Crystal & Symmetry & System & Functional & Remark & ΔE$_{f}$ [eV atom⁻¹] \\
\hline
EuCuAl & Amm2 & - & PBE+U & - & -0.2 \\
V$_{3}$SnS$_{8}$ & - & isolated sheet & r2SCAN & doubtful: it includes the strain energy of another functional's geometry & -0.8 \\
NbS$_{2}$ & - & isolated sheet & PBE & - & -1.1 \\
SrSnHf$_{2}$O$_{6}$ & P4/mmm & - & SevenNet-l3i5 (machine-learned potential) & - & -2.9 \\